Simulation summary

formula & symmetry & system & theory & remark & result & experiment \\
\hline
Re$_{2}$PtC & P$\bar{6}$m2 & - & time-dependent r2SCAN & - & position of the main maximum of −Im(1/ε) in TD-DFT 30.4 eV & - \\
Cs$_{2}$AgYCl$_{6}$ & Fm$\bar{3}$m & window: 100 400 & perturbation theory for the Raman spectrum (r2SCAN, on vdW-DF-cx's modes) & - & differential Raman cross-section per unit volume of the most intense peak between 100 and 400 cm⁻¹ 72.6 10⁻⁹ per cm and steradian; differential Raman cross-section per unit volume summed over all non-LO lines between 100 and 400 cm⁻¹ 111.4 10⁻⁹ per cm and steradian; integrated intensity of the strongest Raman peak between 100 and 400 cm⁻¹ relative to the total above 50 cm⁻¹ (LO modes excluded) 65 % & - \\
NaAcO$_{2}$ & I4$_{1}$/amd & - & r2SCAN & - & calculated density 6.41 g/cm³; E$_{hull}$ (compound itself excluded from the hull) -39 meV per atom; atomization energy per atom 5.37 eV per atom & - \\
LiSc(CN2)2 & C2/m & - & PBEsol & - & atomic volume 11.2 A^3/atom & - \\
La$_{2}$Mg$_{3}$Al & P6$_{3}$/mmc & - & isotropic Eliashberg theory in PBEsol & - & T$_{c}$ (isotropic Migdal–Eliashberg) 5.4 K & - \\
Ni$_{2}$PtSi & I4/mcm & - & PBE & - & atomic volume 12.3 A^3/atom & - \\
Bi$_{2}$O$_{3}$ & P$\bar{3}$m1 & - & r2SCAN & - & ΔH$_{f}$ -1.06 eV per atom & Bi2O3 (P21/c): formation enthalpy -577 kJ/mol (298 K) \\
HfAs & P6$_{3}$/mmc & - & PBEsol & - & resistivity ρ at 300 K 34.9 uOhm cm & - \\
KSnAs & P63mc & - & r2SCAN & - & optical permittivity ε$_{opt}$ 8.75 & - \\
Li$_{2}$B$_{2}$S$_{5}$ & Cmme & temperature: 300 & Boltzmann equation in PET-MAD, on a structure that the potential relaxed and DFT didn't & - & average lattice thermal conductivity at 300 K from the Boltzmann transport equation with a machine-learned potential 1.76 W/(m·K); MLIP-BTE lattice thermal conductivity κ$_{L}$ in the best-conducting direction at 300 K 2.02 W/(m·K); κ$_{L}$ along the lowest-κ direction at 300 K (MLIP, BTE) 1.34 W/(m·K); κ$_{L}$,max/κ$_{L}$,min at 300 K (MLIP, BTE) 1.50; isotropic average of κ$_{l}$ at 300 K in the absence of isotopic disorder (MLFF-based Boltzmann transport calculation) 1.79 W/(m·K); average phonon broadening relative to mode frequency at 300 K from the BTE with a machine-learning force field 3.9 % & - \\
Nb$_{2}$SeS$_{3}$ & P$\bar{3}$m1 & - & r2SCAN, for the best-conducting or the mean polarisation & above a zero of ε1 at 2.38 eV that is too damped to count & lowest plasmon excitation energy (polarization-averaged or polarized along the best-conducting direction) 21.16 eV & - \\
KPt$_{2}$Si$_{2}$ & P4/nmm & wavelength: 633, thickness: 10 & r2SCAN, for the best-conducting or the mean polarisation & above a zero of ε1 at 4.51 eV that is too damped to count & lowest plasmon excitation energy (polarization-averaged or polarized along the best-conducting direction) 16.53 eV & - \\
La$_{4}$GeC$_{4}$ & I$\bar{4}$2d & - & r2SCAN & - & ΔH$_{f}$ -0.44 eV per atom & - \\
LaRhH3 & Pm-3m & - & r2SCAN & - & calculated density 7.49 g/cm³; atomization energy per atom 3.90 eV per atom; total DOS at the Fermi energy 0.335 per eV per atom & - \\
LuScS$_{2}$ & P4/mmm & - & r2SCAN & - & ΔH$_{f}$ -2.08 eV per atom & - \\
Hf$_{3}$HF$_{11}$ & P1 & - & r2SCAN & - & ε$_{s}$ 11.6 & - \\